r2SCAN predicts that rhombohedral ordered CaSn1.5Ge0.5P2 (space group R-3m, No. 166) has a net magnetization of 0.00 μB/atom.
r2SCAN gives orthorhombic YZrFe6B4 (space group Pmmm, No. 47) a net magnetization of 0.77 μB/atom.
r2SCAN predicts that orthorhombic PdTiRuO6 (space group Cmmm, No. 65) has a net magnetization of 0.00 μB/atom.
HSEsol predicts that monoclinic Ba24Sb7H(BO3)8 (space group Cm, No. 8) has a net magnetization of 0.00 μB/atom.
r2SCAN gives orthorhombic PbIn2O5 (space group Cmcm, No. 63) a net magnetization of 0.00 μB/atom.
HSEsol predicts that orthorhombic Ba2Bi2O5 (space group Pbam, No. 55) has a net magnetization of 0.00 μB/atom.
r2SCAN+rVV10 predicts that orthorhombic Li2YCuI6 (space group Pmn21, No. 31) has a net magnetization of 0.00 μB/atom.
HSE06 gives Mg2SnIrSbO8 (space group C2) a net magnetization of 0.00 μB/atom.
r2SCAN+U gives orthorhombic La2Mo2O7 (space group Pnnm, No. 58) a net magnetization of 0.00 μB/atom.
r2SCAN predicts that monoclinic Sr2RhTaO6 (space group P21/c, No. 14) has a net magnetization of 0.00 μB/atom.
HSEsol gives Mg2SiO4 (space group Fd-3m) a net magnetization of 0.00 μB/atom.
r2SCAN+rVV10 gives MgPdBi (space group P63/mmc) a net magnetization of 0.00 μB/atom.
r2SCAN predicts that orthorhombic Ir2Ga (space group Pnma, No. 62) has a net magnetization of 0.00 μB/atom.
r2SCAN predicts that tetragonal Ta5IrGa2 (space group I4/mcm, No. 140) has a net magnetization of 0.00 μB/atom.
r2SCAN gives orthorhombic Sc2ZrGa (space group Cmcm, No. 63) a net magnetization of 0.52 μB/atom.
r2SCAN predicts that rhombohedral ordered K0.75Na0.25LaO2 (space group R3m, No. 160) has a net magnetization of 0.00 μB/atom.
r2SCAN+rVV10 predicts that rhombohedral Bi2TeS2 (space group R3m, No. 160) has a net magnetization of 0.00 μB/atom.
r2SCAN+U predicts that Ba2NiNbO6 (space group R-3m) (remark: the magnetic order is undecided) has a net magnetization of 0.10 μB/atom.
r2SCAN+rVV10 gives orthorhombic MgBeCl4 (space group Cmcm, No. 63) a net magnetization of 0.00 μB/atom.
r2SCAN+rVV10 gives tetragonal RbKBa3Hf2O5ClF5 (space group P4/nmm, No. 129) a net magnetization of 0.00 μB/atom.
r2SCAN predicts that monoclinic LiTlBa2Mg4W2O8(PO4)4 (space group C2, No. 5) has a net magnetization of 0.00 μB/atom.
HSE06 gives bixbyite-type V2O3 a net magnetization of 0.00 μB/atom.
r2SCAN+rVV10 gives monoclinic RbPt2IrSe6 (space group C2/m, No. 12) a net magnetization of 0.00 μB/atom.
r2SCAN predicts that orthorhombic TiRe4Si (space group Cmmm, No. 65) has a net magnetization of 0.00 μB/atom.
PBEsol gives Ca3N2 (space group P-1) a net magnetization of 0.00 μB/atom.
r2SCAN gives LiTl4F5 (space group I4/m) a net magnetization of 0.00 μB/atom.
r2SCAN gives cubic Sc3As5O12 (space group I-43m, No. 217) a net magnetization of 0.00 μB/atom.
r2SCAN predicts that monoclinic Al8OsW11O48 (space group P2, No. 3) has a net magnetization of 0.00 μB/atom.
r2SCAN gives triclinic Mg8Zn8Sn8Ge8AsN31 (space group P1, No. 1) a net magnetization of 0.00 μB/atom.
PBEsol predicts that monoclinic NbSb2 (space group C2/m, No. 12) has a net magnetization of 0.00 μB/atom.
r2SCAN+rVV10 gives HfTe4 (space group P21/m) a net magnetization of 0.00 μB/atom.
HSEsol gives CaAg16In15Se16S15At (space group P1) a net magnetization of 0.00 μB/atom.